Calculated properties

Formula & Space group & System & Method & Calculated electronic band gap [eV] \\
\hline
Al4 Mg4 Si1 Zn1 & Pmma, orthorhombic & 2 + 2 superlattice & HSE & 0.00 \\